Calculated properties

| formula | space group | case | functional | remark | a_iso(⁹¹Zr) [MHz] |
|---|---|---|---|---|---|
| monoclinic ZrO2 | P21/c | Mn on Zr's site, charge -1, spin 2, about C1 symmetry, nucleus: Zr with 7 O at 2.06 to 2.31 Å, 3.3 Å from the atom with the most spin | HSE06 | hardly checked against measurements for such a metal; the isotropic part is numerically unsure by about 3 MHz; the isotropic part lacks core polarization | -1.81 |
| ordered Hf₀.₅Zr₀.₅O₂ | Pc, no. 7 | pair made of a La atom occupying a Hf lattice site and H at an interstitial site, polar orthorhombic phase, Hf and Zr in alternate (001) planes, charge +1, spin 1/2, about C1 symmetry, nucleus: Zr with 7 O at 2.01 to 2.35 Å, 2.11 Å from the atom with the most spin | HSE06 | a lower, rearranged state exists; the isotropic part is numerically unsure by about 3 MHz; the isotropic part lacks core polarization | 14.7 |